Ga3AlAs3Sb (Pmm2) by r²SCAN -> cell parameter a 4.095 Å, b 4.100 Å, cell parameter along the c axis 11.55 Å
Ca6HfO8 (Fm-3m) by PBEsol -> cell parameter a 9.486 Å
Sb4S3Te3 (P-1) by LDA -> cell parameter a 4.062 Å, b 7.025 Å, cell parameter along the c axis 9.740 Å
Si5GeN8 (Pm), C substituting for N (site 5 of 8), 1 in 16 by r²SCAN -> cell parameter a 7.695 Å, b 2.952 Å, cell parameter along the c axis 7.728 Å, avg. dopant–NN distance (3 neighbors) 1.806 Å, atomic volume change ΔΩ/Ω_0 1.336 %
GaAlAsSb (Cm), Hg at the Ga position (next to 2 As and 2 Sb), 1 in every 8 substituted by PBE -> cell parameter a 15.80 Å, b 4.179 Å, cell parameter along the c axis 7.370 Å, avg. dopant–NN distance (4 neighbors) 2.725 Å, atomic volume change ΔΩ/Ω_0 0.899 %
alpha-trisilicon tetranitride, B at the Si position (site 2 of 2), 1 in every 12 substituted by PBE -> cell parameter a 7.751 Å, cell parameter along the c axis 5.582 Å, avg. dopant–NN distance (4 neighbors) 1.610 Å, atomic volume change ΔΩ/Ω_0 -2.681 %
bct indium metal, substitutional Cd, 1 in every 27 substituted by r²SCAN (remark: doubtful: the k-mesh, or the interpolation on it, may be too coarse) -> cell parameter a 3.414 Å, cell parameter along the c axis 4.485 Å
SrLa (P-6m2) by PBEsol -> cell parameter a 3.852 Å, cell parameter along the c axis 6.434 Å, ρ_calc 4.549 g/cm3, mean nearest-neighbor separation 3.852 Å, shortest interatomic contact 3.852 Å
TiNiSi (F-43m) by PBE -> cell parameter a 5.575 Å, ρ_calc 5.162 g/cm3, mean nearest-neighbor separation 2.414 Å, average distance d_avg from Ni to the 8 nearest atoms 2.414 Å
CuAl2O4 (copper(II) aluminate) (Fd-3m) by PBEsol -> cell parameter a 8.087 Å, ρ_calc 4.559 g/cm3, mean nearest-neighbor separation 1.919 Å, average distance d_avg from Cu to the 4 nearest atoms 1.949 Å; vs lab value: a = 8.09 Å (H1_1 (spinel type), diffraction), density = 4532 kg/m³ (293 K)
SnSi2CGe2 (P3m1) by LDA -> cell parameter a 3.761 Å, cell parameter along the c axis 9.250 Å, ρ_calc 4.869 g/cm3, mean nearest-neighbor separation 2.171 Å, shortest interatomic contact 1.878 Å
In3P2Sb (P3m1) by PBEsol -> cell parameter a 4.304 Å, cell parameter along the c axis 10.60 Å
FeNi2 (I4/mmm), Cr at the Fe position, 1 in every 9 substituted by PBEsol (remark: doubtful) -> cell parameter a 2.461 Å, cell parameter along the c axis 10.50 Å, avg. dopant–NN distance (12 neighbors) 2.460 Å, atomic volume change ΔΩ/Ω_0 -0.361 %
Ge4S2SeTe (Pm), Ga at the Ge position (next to 2 S and 1 Se), x_Ga = 12.5% by r2SCAN+rVV10 -> cell parameter a 4.410 Å, b 3.827 Å, cell parameter along the c axis 10.98 Å, avg. dopant–NN distance (3 neighbors) 2.582 Å, atomic volume change ΔΩ/Ω_0 -2.210 %
Sn2CSi5 (Cm) by PBE -> cell parameter a 6.741 Å, b 3.897 Å, cell parameter along the c axis 13.06 Å, ρ_calc 3.833 g/cm3, mean nearest-neighbor separation 2.266 Å, average distance d_avg from C to the 4 nearest atoms 2.239 Å
hexagonal lanthanum sesquioxide, Y at the La position, 1 in every 12 substituted by r²SCAN -> cell parameter a 3.910 Å, cell parameter along the c axis 6.095 Å, avg. dopant–NN distance (7 neighbors) 2.428 Å, atomic volume change ΔΩ/Ω_0 -1.468 %